Simulation summary

[HSE06 on r2SCAN+rVV10 geometries] antipolar orthorhombic (Pbca) Hf0.5Zr0.5O2 with Gd on 12.5% of the cation sites, Si on 6.25% of the cation sites and compensating vacancies on 3.12% of the O sites, stress-free, one quasi-random Hf13Zr13Gd4Si2O62 cell (remark: not checked against measurements; a more distorted form of the stress-free polar phase is lower; 4f levels left out): offset of the highest occupied level from that of the polar Pca2_1 phase, aligned at the anions = -0.01 eV, lowest unoccupied level relative to that of the polar Pca21 phase, aligned at the anions = -0.15 eV
[HSE06 on r2SCAN+rVV10 geometries] non-polar orthorhombic HfO2 (space group Pbcn) doped with 9.38 cat.% Ce, zero external stress, random alloy modelled by one Hf29Ce3O64 SQS (remark: not checked against measurements): offset of the highest occupied level from that of the polar Pca2_1 phase, aligned at the anions = -0.34 eV, lowest unoccupied level relative to that of the polar Pca21 phase, aligned at the anions = -0.23 eV